Relaxed structures from a DFT study of interstitial H in amorphous In-Ga-Sn oxide (In:Ga:Sn = 1:1:1)

They can include metastable forms and reference structures, such as a clean host or a free molecule. Learned potentials proposed many of the starting structures, and made any amorphous part.

A periodic cell (Ga19HIn19O95Sn19, charge +1), relaxed in r2SCAN:
153
Lattice="12.5001 0 0 0 12.5001 0 0 0 12.5001" pbc="T T T"
O 7.651 9.488 0.019
Sn 12.088 10.062 0.021
O 7.853 0.375 0.138
Sn 4.025 0.023 0.165
O 2.01 3.934 0.181
O 2.358 6.566 0.452
In 5.346 6.646 0.54
Sn 2.425 8.636 0.507
O 11.305 2.761 0.616
Sn 3.995 3.286 0.642
Ga 9.946 3.897 0.728
O 10.068 5.681 0.693
Ga 11.618 7.051 0.903
O 0.383 8.543 1.032
O 3.356 10.804 0.972
Sn 7.079 11.145 1.062
O 0.356 0.578 1.282
Sn 7.7 2.091 1.267
O 3.17 1.472 1.395
O 10.105 8.152 1.372
O 5.592 0.044 1.5
O 5.9 2.951 1.626
Ga 8.936 6.745 1.744
O 7.126 6.463 1.84
O 11.202 10.669 1.751
Ga 1.517 1.773 2.047
In 1.628 5.036 1.99
O 5.929 9.926 2.199
O 9.014 3.385 2.311
O 12.398 6.137 2.299
O 3.452 4.013 2.436
O 8.637 11.072 2.358
O 4.609 6.607 2.496
O 2.818 8.775 2.48
H 5.729 2.969 2.597
Ga 4.097 10.14 2.59
Ga 11.905 12.13 2.554
O 0.606 3.236 2.694
Ga 9.962 9.554 2.732
O 7.596 1.165 3.032
O 10.694 0.782 3.258
O 9.498 6.035 3.397
In 5.557 0.453 3.537
O 8.572 8.614 3.52
Sn 6.128 6.064 3.64
O 0.683 11.314 3.702
O 11.362 8.618 3.794
O 3.88 11.664 3.781
O 1.844 1.397 3.917
Ga 12.168 6.91 3.914
Sn 8.914 12.413 3.919
In 3.212 7.26 3.998
O 6.91 4.275 4.118
In 6.798 9.471 4.086
O 4.886 2.226 4.218
In 11.901 2.423 4.18
Sn 8.949 4.264 4.168
O 2.044 5.387 4.19
O 4.665 9.123 4.305
In 2.954 3.317 4.358
O 6.864 11.567 4.546
O 1.23 7.833 4.608
Sn 0.361 9.592 4.712
O 9.947 10.845 4.66
Sn 2.234 12.162 4.758
O 6.877 7.39 5.031
O 10.111 2.965 5.101
O 4.643 6.054 5.086
In 9.076 7.289 5.093
O 11.782 5.796 5.263
O 0.944 3.303 5.612
O 2.275 10.264 5.62
Ga 0.919 5.193 5.718
O 8.653 0.694 5.765
O 11.836 1.099 5.86
In 5.728 3.219 5.864
O 8.987 5.367 5.868
Ga 4.109 9.808 5.902
O 3.721 3.587 6.24
O 10.15 8.398 6.389
O 12.109 10.359 6.356
O 1.898 0.164 6.653
Sn 10.027 10.512 6.657
In 6.95 12.098 6.652
Sn 5.599 6.678 6.791
O 7.89 10.165 6.799
O 4.891 11.176 6.826
Sn 10.107 1.656 6.869
O 6.444 4.843 6.912
O 4.325 8.278 6.858
O 6.231 1.521 6.997
Sn 0.844 1.837 7.031
O 1.635 5.653 7.325
In 1.271 10.527 7.633
In 8.358 4.848 7.738
O 10.117 12.297 7.761
O 7.021 7.513 7.936
O 1.626 8.472 7.851
O 8.966 2.855 8.023
O 11.73 2.497 8.058
In 3.186 4.375 8.08
Ga 10.363 8.004 8.155
Ga 7.046 9.388 8.311
O 2.017 2.581 8.417
O 4.466 6.163 8.481
O 10.26 9.799 8.548
Ga 0.99 6.872 8.584
O 9.427 6.47 8.708
Ga 4.641 11.306 8.708
Ga 5.735 1.743 8.755
In 3.512 8.195 8.828
O 6.687 11.504 8.82
O 4.966 3.346 8.93
O 11.79 7.327 9.073
O 2.919 10.583 9.083
O 4.407 0.565 9.231
O 5.236 9.441 9.226
O 0.38 11.561 9.188
Ga 12.165 3.331 9.656
O 7.533 4.911 9.733
O 0.408 5.025 9.736
In 10.784 11.632 9.718
Ga 7.836 6.844 9.944
O 7.791 8.859 9.928
O 7.177 1.579 9.963
O 2.183 7.061 10.055
In 2.901 1.991 10.223
In 8.893 2.815 10.203
In 5.383 4.986 10.16
O 10.544 4.138 10.344
O 3.084 4.315 10.262
Sn 10.864 6.123 10.442
Ga 1.726 11.24 10.426
O 10.375 1.253 10.521
Sn 7.362 12.243 10.639
O 8.984 11.167 10.739
O 0.635 2.19 10.755
O 6.219 6.932 11.023
O 9.275 7.189 11.161
In 5.937 9.119 11.213
O 10.885 9.335 11.21
O 2.533 0.118 11.282
Sn 1.752 5.472 11.281
Ga 9.075 9.241 11.274
O 1.447 9.844 11.613
O 5.795 11.338 11.643
O 11.95 11.843 11.618
O 4.468 1.893 11.733
O 12.293 6.322 11.843
Sn 11.825 1.3 11.971
O 4.985 4.783 12.239
O 8.47 3.17 12.271
O 4.327 8.38 12.32

A periodic cell (Ga19HIn19O95Sn19, charge +1), relaxed in HSE06:
153
Lattice="12.5001 0 0 0 12.5001 0 0 0 12.5001" pbc="T T T"
Sn 12.09 10.06 0.023
O 7.837 0.37 0.137
Sn 4.027 0.032 0.166
O 2.01 3.949 0.172
O 2.331 6.561 0.438
In 5.355 6.637 0.544
Sn 2.42 8.612 0.503
O 11.28 2.734 0.6
Sn 3.98 3.289 0.627
Ga 9.933 3.876 0.733
O 10.064 5.657 0.701
Ga 11.619 7.043 0.897
O 0.38 8.538 1.014
O 3.371 10.826 0.972
Sn 7.083 11.162 1.074
O 0.351 0.579 1.297
Sn 7.692 2.081 1.265
O 3.155 1.478 1.366
O 10.106 8.126 1.397
O 5.59 0.046 1.506
O 5.895 2.936 1.609
Ga 8.939 6.717 1.745
O 7.125 6.484 1.848
O 11.216 10.656 1.757
In 1.608 5.01 1.987
Ga 1.523 1.758 2.067
O 5.936 9.946 2.201
O 8.986 3.381 2.309
O 12.408 6.144 2.297
O 3.421 3.98 2.424
O 8.641 11.071 2.366
O 4.619 6.572 2.493
O 2.846 8.771 2.453
H 5.732 2.973 2.574
Ga 4.1 10.156 2.578
Ga 11.901 12.124 2.559
O 0.586 3.213 2.694
Ga 9.972 9.54 2.735
O 7.602 1.139 3.014
O 10.693 0.767 3.273
O 9.467 6.026 3.408
In 5.561 0.453 3.54
Sn 6.135 6.075 3.645
O 8.586 8.64 3.561
O 0.685 11.325 3.722
O 11.389 8.634 3.8
O 3.878 11.671 3.791
O 1.888 1.401 3.92
Ga 12.208 6.933 3.908
Sn 8.915 12.407 3.929
In 3.225 7.26 3.969
O 6.904 4.29 4.114
In 6.799 9.479 4.07
O 4.906 2.219 4.239
In 11.88 2.43 4.176
Sn 8.928 4.265 4.17
O 2.053 5.393 4.176
O 4.671 9.137 4.3
In 2.973 3.316 4.356
O 1.263 7.869 4.579
O 6.863 11.569 4.553
Sn 0.372 9.606 4.721
O 9.946 10.864 4.691
Sn 2.238 12.168 4.765
O 6.879 7.396 5.015
O 10.099 2.975 5.085
O 4.65 6.091 5.08
In 9.064 7.281 5.102
O 11.82 5.835 5.263
O 0.951 3.308 5.6
O 2.277 10.281 5.637
Ga 0.94 5.196 5.712
O 8.653 0.703 5.767
O 11.829 1.138 5.857
In 5.723 3.215 5.887
O 8.985 5.361 5.872
Ga 4.109 9.809 5.9
O 3.726 3.615 6.23
O 10.115 8.402 6.398
O 12.112 10.336 6.364
O 1.871 0.185 6.637
Sn 10.025 10.509 6.67
In 6.947 12.101 6.654
Sn 5.594 6.684 6.788
O 7.903 10.203 6.844
O 4.901 11.166 6.83
Sn 10.107 1.655 6.866
O 6.453 4.857 6.886
O 4.329 8.285 6.861
O 6.24 1.522 7.01
Sn 0.846 1.861 7.017
O 1.636 5.638 7.333
In 1.259 10.508 7.646
In 8.352 4.85 7.743
O 10.142 12.3 7.752
O 6.996 7.54 7.916
O 1.628 8.464 7.871
O 8.989 2.863 8.027
O 11.744 2.492 8.06
In 3.19 4.367 8.085
Ga 10.356 8 8.155
Ga 7.026 9.396 8.32
O 2.036 2.566 8.404
O 4.467 6.16 8.472
O 10.287 9.796 8.549
Ga 0.992 6.858 8.587
O 9.406 6.479 8.708
Ga 4.634 11.312 8.706
Ga 5.742 1.748 8.767
In 3.516 8.18 8.815
O 6.659 11.5 8.836
O 4.99 3.361 8.918
O 11.776 7.281 9.052
O 2.914 10.594 9.066
O 4.407 0.576 9.225
O 0.378 11.517 9.213
O 5.215 9.435 9.251
Ga 12.163 3.326 9.66
O 7.508 4.94 9.717
In 10.788 11.641 9.713
O 0.421 5.007 9.751
O 7.779 8.853 9.929
O 7.196 1.559 9.958
Ga 7.832 6.847 9.957
O 2.19 7.046 10.047
In 2.894 1.976 10.215
In 8.924 2.775 10.204
In 5.379 4.991 10.158
O 10.538 4.142 10.322
O 3.09 4.307 10.257
Sn 10.849 6.12 10.44
Ga 1.744 11.223 10.428
O 10.408 1.251 10.516
Sn 7.339 12.229 10.644
O 8.974 11.183 10.701
O 0.636 2.184 10.757
O 6.216 6.94 11.041
O 9.279 7.186 11.156
In 5.921 9.121 11.226
O 10.867 9.339 11.242
O 2.55 0.106 11.27
Sn 1.755 5.465 11.271
Ga 9.062 9.267 11.256
O 1.456 9.848 11.637
O 5.782 11.35 11.648
O 11.932 11.841 11.637
O 4.448 1.896 11.729
O 12.273 6.317 11.83
Sn 11.842 1.29 11.972
O 4.972 4.785 12.236
O 8.473 3.138 12.265
O 4.328 8.371 12.342
O 7.64 9.534 12.497

A periodic cell (Ga19HIn19O95Sn19, charge -1), relaxed in r2SCAN:
153
Lattice="12.5001 0 0 0 12.5001 0 0 0 12.5001" pbc="T T T"
O 8.372 3.031 0.051
O 1.277 4.221 0.072
Sn 4.196 12.361 0.078
O 11.16 2.898 0.39
O 2.391 6.666 0.415
Sn 2.477 8.714 0.513
In 5.199 6.526 0.589
Sn 7.097 1.687 0.842
Sn 4.262 2.993 0.762
O 9.878 5.644 0.848
Ga 11.535 7.11 0.878
O 3.401 10.717 0.947
O 0.403 8.592 0.968
Sn 7.16 10.922 0.966
Ga 9.81 3.828 1.075
O 3.29 1.185 1.345
O 0.443 0.72 1.374
O 10.08 8.212 1.402
O 5.767 12.368 1.508
O 11.253 10.75 1.682
O 7.08 6.434 1.901
Ga 8.877 6.847 1.863
O 5.822 2.764 1.964
In 1.37 4.969 1.968
Ga 1.719 1.906 2.129
O 5.961 9.767 2.124
O 2.992 3.531 2.275
O 12.272 6.25 2.312
O 8.646 11.022 2.304
O 4.479 6.22 2.508
O 2.855 8.77 2.525
Ga 4.165 10.151 2.612
Ga 12.008 12.145 2.589
O 0.454 3.186 2.726
O 7.741 1.254 2.767
Ga 10.023 9.647 2.795
O 9.875 3.536 2.903
O 10.701 0.77 3.181
In 5.601 0.771 3.37
Sn 6.088 5.888 3.614
O 9.556 6.311 3.604
O 8.587 8.688 3.579
O 11.479 8.665 3.708
O 0.772 11.263 3.692
O 3.983 11.741 3.684
Ga 11.446 6.804 3.843
Sn 8.894 12.478 3.779
O 1.942 1.439 3.949
In 3.212 7.205 3.972
In 11.567 2.54 4.054
O 2.094 5.333 4.063
In 6.828 9.627 4.051
O 7.081 4.284 4.281
O 4.727 9.179 4.298
O 6.842 11.763 4.405
In 2.936 3.347 4.474
Sn 9.116 4.468 4.463
O 10.09 10.924 4.453
O 4.729 2.127 4.554
Sn 0.539 9.455 4.677
Sn 2.338 12.184 4.688
O 6.684 7.374 4.839
O 1.368 7.706 4.854
O 4.634 5.954 5.116
O 11.703 5.633 5.163
In 8.669 7.524 5.377
O 10.075 3.081 5.499
O 1.024 3.444 5.639
Ga 0.931 5.375 5.557
O 2.354 10.309 5.582
O 8.714 0.634 5.723
O 11.832 1.181 5.77
Ga 4.137 9.772 5.904
In 5.747 3.224 5.965
O 8.979 5.579 6.096
O 10.377 8.297 6.188
O 8.034 10.134 6.277
O 12.173 10.296 6.286
O 3.764 3.699 6.369
Sn 10.125 10.481 6.439
In 6.954 12.077 6.536
O 1.888 0.231 6.579
Sn 5.666 6.692 6.744
O 4.343 8.233 6.847
O 4.907 11.172 6.794
Sn 10.126 1.583 6.919
Sn 0.836 1.927 6.927
O 6.27 1.518 7.111
O 6.466 4.82 7.067
O 1.561 5.822 7.241
O 7.32 7.706 7.364
In 1.305 10.738 7.561
O 10.22 12.143 7.715
O 1.692 8.673 7.823
In 8.408 4.673 7.865
Ga 10.259 7.817 7.946
O 11.742 2.384 8.094
In 3.033 4.521 8.071
Ga 7.721 9.401 8.132
O 9 2.719 8.177
O 9.674 9.542 8.313
O 1.977 2.654 8.402
Ga 0.93 7.113 8.42
O 4.565 6.173 8.49
O 6.969 11.095 8.536
Ga 4.701 11.095 8.668
O 9.421 6.348 8.755
In 3.496 8.122 8.804
Ga 5.858 1.714 8.885
O 11.726 7.432 8.938
O 2.865 10.969 8.958
O 0.287 11.535 9.178
O 4.736 3.048 9.314
O 4.98 9.384 9.406
O 5.219 0.114 9.575
Ga 12.099 3.3 9.662
O 0.244 5.055 9.7
O 7.466 4.851 9.816
In 10.762 11.665 9.804
O 7.382 1.474 9.946
O 7.702 8.57 9.868
O 2.022 7.155 9.959
O 3.001 4.603 10.203
In 5.3 4.919 10.215
Ga 7.903 6.652 10.24
In 2.755 2.31 10.319
O 10.46 4.102 10.264
Sn 10.928 6.072 10.304
Ga 1.703 11.421 10.415
Sn 7.145 12.062 10.446
In 8.994 2.652 10.473
O 8.85 11.04 10.486
O 10.463 1.138 10.657
O 0.605 2.174 10.729
O 2.787 0.256 11.136
Ga 9.092 9.197 11.114
O 10.89 9.637 11.063
O 6.218 6.768 11.154
O 9.431 7.193 11.18
In 5.95 8.933 11.178
Sn 1.594 5.66 11.289
O 1.545 9.924 11.556
O 12.281 11.929 11.64
O 5.795 11.063 11.695
O 12.182 6.58 11.754
H 2.984 2.875 12.022
Sn 11.929 1.341 12.115
O 5.345 1.576 12.077
O 4.984 4.623 12.306
O 7.878 0.073 12.398
O 4.388 8.325 12.401
O 7.744 9.293 12.435
Sn 12.162 10.117 12.469

A periodic cell (Ga19HIn19O95Sn19, charge -1), relaxed in HSE06:
153
Lattice="12.5001 0 0 0 12.5001 0 0 0 12.5001" pbc="T T T"
O 8.357 2.96 0.018
O 1.252 4.258 0.074
Sn 4.194 12.367 0.075
O 2.372 6.715 0.365
O 11.126 2.779 0.475
Sn 2.519 8.731 0.5
In 5.243 6.517 0.591
Sn 7.074 1.655 0.835
Sn 4.255 2.993 0.759
O 9.805 5.553 0.772
Ga 11.633 7.209 0.885
O 3.418 10.723 0.942
O 0.433 8.645 0.98
Sn 7.155 10.923 0.968
Ga 9.768 3.766 1.051
O 3.284 1.189 1.325
O 0.442 0.711 1.408
O 10.092 8.161 1.429
O 5.759 12.367 1.509
O 11.254 10.737 1.673
Ga 8.908 6.758 1.81
O 5.817 2.749 1.94
O 7.089 6.454 1.909
In 1.318 4.915 1.986
O 5.971 9.786 2.134
Ga 1.731 1.878 2.161
O 2.976 3.514 2.271
O 12.256 6.244 2.295
O 8.638 11.005 2.311
O 4.5 6.214 2.497
O 2.891 8.768 2.505
Ga 4.176 10.162 2.616
Ga 11.994 12.126 2.597
O 7.724 1.218 2.755
O 0.451 3.151 2.772
Ga 10.019 9.63 2.806
O 9.831 3.532 2.894
O 10.671 0.734 3.182
In 5.597 0.764 3.374
Sn 6.092 5.916 3.616
O 9.55 6.294 3.586
O 8.602 8.716 3.648
O 11.49 8.658 3.716
O 0.76 11.255 3.714
O 3.965 11.749 3.688
Ga 11.428 6.796 3.827
Sn 8.869 12.454 3.788
In 3.206 7.192 3.928
O 1.995 1.434 3.968
In 11.483 2.515 4
O 2.09 5.331 4.046
In 6.833 9.63 4.046
O 7.07 4.309 4.26
O 4.748 9.209 4.306
O 6.838 11.76 4.421
O 4.764 2.154 4.542
In 2.954 3.351 4.478
Sn 9.084 4.469 4.451
O 10.09 10.927 4.465
Sn 0.537 9.452 4.693
Sn 2.325 12.174 4.699
O 6.697 7.374 4.843
O 1.405 7.733 4.839
O 4.631 6.006 5.101
O 11.727 5.657 5.158
In 8.673 7.513 5.389
O 10.038 3.08 5.473
Ga 0.944 5.377 5.555
O 2.355 10.317 5.595
O 8.707 0.637 5.721
O 1.092 3.466 5.674
O 11.822 1.241 5.753
Ga 4.14 9.779 5.909
In 5.749 3.219 5.982
O 8.987 5.571 6.085
O 10.36 8.302 6.21
O 8.05 10.168 6.308
O 12.171 10.279 6.293
O 3.789 3.735 6.364
Sn 10.124 10.475 6.439
O 1.837 0.233 6.566
In 6.948 12.077 6.551
Sn 5.673 6.698 6.733
O 4.903 11.178 6.807
Sn 10.123 1.593 6.899
Sn 0.832 1.947 6.916
O 4.388 8.258 6.868
O 6.487 4.835 7.021
O 6.271 1.521 7.125
O 1.552 5.835 7.247
O 7.325 7.713 7.355
In 1.294 10.738 7.571
O 10.236 12.15 7.688
O 1.709 8.683 7.834
In 8.407 4.682 7.862
Ga 10.265 7.816 7.965
O 11.75 2.385 8.092
In 3.012 4.522 8.06
Ga 7.732 9.408 8.129
O 9.025 2.733 8.174
O 9.684 9.543 8.324
O 1.991 2.644 8.394
Ga 0.926 7.131 8.423
O 4.568 6.162 8.469
O 6.949 11.08 8.546
Ga 4.673 11.102 8.677
O 9.444 6.33 8.755
In 3.507 8.091 8.788
Ga 5.864 1.709 8.902
O 2.837 11.046 8.945
O 11.726 7.423 8.957
O 0.259 11.484 9.192
O 4.746 3.041 9.34
O 4.902 9.404 9.459
O 5.23 0.109 9.578
Ga 12.097 3.305 9.661
O 0.221 5.059 9.724
O 7.426 4.902 9.77
In 10.749 11.651 9.772
O 7.406 1.443 9.932
O 2.031 7.141 9.94
O 7.682 8.578 9.862
O 2.987 4.605 10.189
In 5.286 4.925 10.212
Ga 7.889 6.669 10.231
In 2.762 2.32 10.315
O 10.459 4.081 10.302
Sn 10.916 6.061 10.325
Ga 1.69 11.438 10.427
Sn 7.13 12.043 10.443
In 9.033 2.584 10.466
O 8.843 11.048 10.459
O 10.503 1.092 10.668
O 0.61 2.197 10.738
O 2.801 0.269 11.131
Ga 9.085 9.214 11.104
O 10.879 9.693 11.105
O 6.212 6.777 11.156
O 9.426 7.217 11.151
In 5.941 8.938 11.18
Sn 1.589 5.677 11.285
O 1.57 9.919 11.559
O 5.789 11.066 11.697
O 12.394 11.944 11.654
O 12.169 6.603 11.756
H 2.972 2.901 12.023
Sn 11.969 1.329 12.115
O 5.337 1.567 12.08
O 4.969 4.628 12.301
O 7.857 0.051 12.394
O 4.433 8.324 12.447
O 7.739 9.318 12.417
Sn 12.193 10.15 12.465

A periodic cell (Ga19In19O95Sn19), relaxed in r2SCAN:
152
Lattice="12.5001 0 0 0 12.5001 0 0 0 12.5001" pbc="T T T"
Sn 3.998 0.012 0.087
O 8.584 3.083 0.098
O 2.037 3.93 0.157
O 11.423 3.049 0.358
O 2.311 6.562 0.483
Sn 2.42 8.63 0.492
In 5.334 6.599 0.596
Sn 4.049 3.242 0.729
O 9.973 5.698 0.906
Ga 11.555 7.035 0.914
O 0.359 8.536 0.941
O 3.358 10.808 0.925
Sn 7.106 11.059 0.916
Sn 7.293 1.845 0.976
Ga 10.028 3.886 1.099
O 5.688 0.126 1.347
O 0.363 0.68 1.391
O 3.154 1.398 1.351
O 10.117 8.234 1.387
O 5.808 2.886 1.644
O 11.233 10.737 1.712
O 7.142 6.45 1.907
Ga 8.925 6.898 1.91
In 1.552 5.018 2.031
O 5.904 9.941 2.091
Ga 1.589 1.858 2.158
O 12.363 6.198 2.341
O 8.602 11.095 2.274
O 3.263 3.817 2.47
O 4.557 6.433 2.512
O 2.804 8.791 2.482
Ga 4.088 10.18 2.564
Ga 11.947 12.132 2.64
O 0.533 3.25 2.723
Ga 10.023 9.644 2.786
O 7.704 1.318 2.864
O 9.99 3.566 2.922
O 10.688 0.82 3.205
In 5.567 0.702 3.356
O 8.58 8.695 3.534
Sn 6.117 5.927 3.624
O 9.626 6.346 3.627
O 11.479 8.643 3.711
O 0.76 11.269 3.693
O 3.942 11.758 3.653
Sn 8.899 12.479 3.796
Ga 11.546 6.783 3.874
O 1.934 1.44 3.966
In 3.237 7.244 4.019
In 6.799 9.612 3.974
In 11.642 2.586 4.116
O 7.144 4.316 4.231
O 2.127 5.376 4.169
O 4.691 9.184 4.254
O 10.106 10.916 4.431
O 6.84 11.738 4.387
O 4.827 2.157 4.482
In 2.987 3.342 4.489
Sn 9.175 4.506 4.468
Sn 0.526 9.463 4.66
Sn 2.315 12.176 4.707
O 6.718 7.43 4.841
O 1.366 7.731 4.853
O 4.688 5.962 5.122
O 11.746 5.606 5.203
In 8.708 7.572 5.392
O 10.087 3.092 5.515
O 1.034 3.403 5.647
Ga 0.969 5.337 5.635
O 2.366 10.292 5.58
O 8.745 0.609 5.728
O 11.85 1.179 5.782
In 5.824 3.235 5.931
Ga 4.155 9.764 5.894
O 9.026 5.619 6.098
O 10.408 8.324 6.234
O 3.832 3.663 6.338
O 8.083 10.148 6.304
O 12.188 10.319 6.273
Sn 10.15 10.509 6.452
In 6.972 12.063 6.523
O 1.892 0.186 6.597
Sn 5.703 6.707 6.758
O 4.343 8.222 6.834
O 4.932 11.161 6.782
Sn 10.141 1.595 6.925
Sn 0.87 1.891 6.954
O 6.534 4.851 7.028
O 6.332 1.51 7.059
O 1.632 5.736 7.312
O 7.341 7.734 7.394
In 1.315 10.659 7.56
O 10.233 12.172 7.734
In 8.457 4.718 7.865
O 1.704 8.597 7.905
Ga 10.334 7.86 8.005
O 11.775 2.379 8.104
In 3.153 4.409 8.087
O 9.001 2.732 8.176
Ga 7.768 9.424 8.157
O 2.082 2.534 8.403
O 9.731 9.588 8.353
O 4.61 6.18 8.514
Ga 1.005 7.001 8.516
O 7.004 11.133 8.546
Ga 4.703 11.112 8.654
Ga 5.874 1.765 8.811
O 9.455 6.396 8.783
In 3.54 8.099 8.825
O 11.793 7.389 9.001
O 2.874 10.917 8.951
O 4.905 3.234 9.062
O 0.261 11.433 9.177
O 5.02 9.4 9.385
O 5.192 0.175 9.512
Ga 12.112 3.274 9.677
O 0.338 4.998 9.756
In 10.75 11.667 9.817
O 7.561 4.862 9.855
O 7.756 8.618 9.9
O 7.298 1.574 10.03
O 2.131 7.048 10.041
O 10.493 4.12 10.232
O 3.044 4.407 10.22
In 5.397 4.944 10.195
Ga 7.981 6.691 10.248
In 2.778 2.204 10.365
In 8.978 2.72 10.438
Sn 10.983 6.066 10.36
Ga 1.672 11.293 10.381
Sn 7.138 12.122 10.411
O 10.47 1.216 10.644
O 8.848 11.116 10.575
O 0.646 2.201 10.774
O 10.871 9.606 11.067
O 2.571 0.173 11.161
O 6.298 6.83 11.159
O 9.493 7.194 11.227
In 5.946 8.991 11.182
Ga 9.078 9.235 11.177
Sn 1.712 5.49 11.317
O 1.487 9.859 11.569
O 4.453 1.906 11.696
O 5.803 11.15 11.663
O 12.146 11.911 11.652
O 12.266 6.294 11.873
Sn 11.917 1.343 12.108
O 4.917 4.774 12.242
O 4.327 8.304 12.349
O 7.842 0.241 12.403
O 7.709 9.363 12.472
Sn 12.112 10.097 12.492

A periodic cell (Ga19HIn19O95Sn19, charge +1), relaxed in r2SCAN:
153
Lattice="12.5001 0 0 0 12.5001 0 0 0 12.5001" pbc="T T T"
Sn 12.075 10.05 0.008
O 7.842 0.347 0.128
Sn 4.015 12.467 0.138
O 2.14 3.939 0.203
H 6.05 4.339 0.187
O 2.405 6.585 0.466
Sn 2.43 8.678 0.512
O 11.351 2.791 0.558
O 10.088 5.663 0.645
In 5.373 6.783 0.557
Ga 9.961 3.871 0.744
Sn 4.051 3.152 0.783
Ga 11.657 7.059 0.915
O 0.403 8.56 1.044
O 3.329 10.761 0.965
Sn 7.083 11.131 1.073
Sn 7.648 2.1 1.235
O 0.348 0.57 1.262
O 3.159 1.375 1.443
O 10.128 8.125 1.389
O 5.917 2.915 1.517
O 5.562 12.476 1.486
Ga 8.955 6.714 1.719
O 11.206 10.661 1.744
O 7.136 6.429 1.802
Ga 1.498 1.771 2.046
In 1.66 5.016 2.009
O 5.936 9.868 2.169
O 9.011 3.366 2.3
O 12.431 6.138 2.299
O 8.646 11.047 2.349
O 3.439 3.947 2.512
O 4.615 6.548 2.471
O 2.857 8.756 2.483
Ga 4.117 10.147 2.599
Ga 11.915 12.119 2.552
O 0.578 3.241 2.666
Ga 9.977 9.543 2.743
O 7.604 1.147 2.994
O 10.707 0.77 3.262
O 9.465 5.994 3.377
In 5.554 0.571 3.468
O 8.585 8.603 3.524
Sn 6.135 5.997 3.622
O 0.714 11.324 3.686
O 3.898 11.681 3.75
O 11.387 8.621 3.792
O 1.749 1.404 3.922
Ga 12.217 6.923 3.915
Sn 8.907 12.406 3.902
In 3.231 7.259 3.996
In 6.816 9.478 4.078
In 11.927 2.398 4.188
O 6.899 4.224 4.166
Sn 8.935 4.224 4.167
O 2.031 5.401 4.197
O 4.69 9.137 4.3
In 2.928 3.302 4.431
O 4.683 2.018 4.527
O 6.856 11.589 4.504
O 1.26 7.858 4.61
O 9.947 10.84 4.645
Sn 0.384 9.614 4.697
Sn 2.277 12.196 4.748
O 6.884 7.355 4.999
O 10.136 2.961 5.102
O 4.648 6.054 5.056
In 9.09 7.26 5.078
O 11.786 5.828 5.265
O 0.949 3.315 5.64
O 2.286 10.295 5.617
O 8.661 0.707 5.743
Ga 0.915 5.213 5.735
O 11.847 1.103 5.89
In 5.689 3.219 5.925
O 9.006 5.345 5.864
Ga 4.117 9.831 5.885
O 3.707 3.725 6.277
O 12.107 10.373 6.334
O 10.137 8.39 6.39
O 1.926 0.196 6.648
Sn 10.027 10.505 6.642
In 6.94 12.122 6.607
Sn 5.594 6.696 6.753
O 4.284 8.279 6.815
O 7.891 10.187 6.774
O 4.903 11.189 6.816
Sn 10.109 1.662 6.861
O 6.446 4.868 6.927
O 6.299 1.547 7.043
Sn 0.853 1.845 7.062
O 1.612 5.688 7.342
In 1.262 10.544 7.612
In 8.365 4.857 7.737
O 10.101 12.299 7.745
O 6.987 7.551 7.921
O 1.564 8.485 7.875
O 8.987 2.868 8.031
O 11.749 2.506 8.088
In 3.148 4.421 8.127
Ga 10.371 7.998 8.155
Ga 7.035 9.429 8.282
O 4.452 6.201 8.441
O 2.033 2.606 8.455
O 10.293 9.798 8.54
Ga 0.971 6.872 8.636
O 9.374 6.513 8.725
Ga 4.638 11.322 8.693
Ga 5.759 1.749 8.781
In 3.483 8.217 8.789
O 6.695 11.511 8.813
O 4.965 3.344 8.912
O 11.748 7.25 9.104
O 2.91 10.597 9.054
O 4.416 0.573 9.236
O 5.216 9.459 9.183
O 0.378 11.596 9.162
Ga 12.217 3.363 9.672
O 7.516 4.946 9.729
In 10.782 11.659 9.686
O 0.572 4.987 9.754
Ga 7.79 6.889 9.897
O 7.769 8.89 9.904
O 7.195 1.59 9.99
In 5.39 5.036 10.066
O 2.193 7.108 10.074
In 2.915 1.975 10.237
In 8.942 2.808 10.199
O 10.58 4.183 10.299
O 3.246 4.434 10.333
Ga 1.708 11.227 10.401
O 10.399 1.254 10.512
Sn 10.774 6.165 10.538
Sn 7.364 12.242 10.641
O 8.998 11.167 10.723
O 0.668 2.189 10.77
O 6.161 6.951 11.001
O 9.17 7.201 11.2
In 5.913 9.165 11.161
O 10.869 9.25 11.241
O 2.521 0.088 11.274
Sn 1.811 5.502 11.306
Ga 9.055 9.258 11.26
O 1.426 9.834 11.588
O 5.756 11.348 11.605
O 11.927 11.822 11.596
O 4.421 1.87 11.743
O 12.306 6.339 11.835
Sn 11.846 1.284 11.963
O 8.498 3.177 12.249
O 5.225 4.731 12.326
O 4.321 8.427 12.292
O 7.621 9.498 12.488
